Calculated properties

Crystal, Symmetry, Case, Functional, Remark, Highest-frequency Γ mode without LO–TO splitting [cm^-1], experiment
titanium molybdenum nitride TiMoN2, P-6m2, -, PET-OMAD-S (machine-learned potential), without LO-TO splitting, 605, -
WC-type zirconium monotelluride, -, -, PET-OMat-S (machine-learned potential), without LO-TO splitting, 208, -
ordered NbAs0.5P0.5, P-6m2, -, r²SCAN, without LO-TO splitting, 352, -
rock-salt PbSe, Fm-3m, -, PET-OMAD-S (machine-learned potential), without LO-TO splitting, 50, "zone-centre TO phonon 44 cm⁻¹ (NaCl type, 77 K)"
L21 Cu2InTi, -, -, GGA-PBEsol, without LO-TO splitting, 221, -
TiSiC2, P3m1, +2% uniaxial strain along [0001], GGA-PBEsol, without LO-TO splitting, 717, -
B2 cobalt aluminide, -, -, GGA-PBEsol, without LO-TO splitting, 343, -
gallium aluminum antimonide Ga2AlSb3, I-4m2, -, PET-OMAD-S (machine-learned potential), without LO-TO splitting, 325, -
barium mercury oxide BaHgO2, R-3m, -, GGA-PBEsol, without LO-TO splitting, 638, -
intermetallic LiMgPdCd, F-43m, -, GGA-PBEsol, without LO-TO splitting, 352, -
θ-tantalum nitride, P-6m2, -, GGA-PBEsol, without LO-TO splitting, 557, -
MoAl5, P6322, -, GGA-PBEsol, without LO-TO splitting, 410, -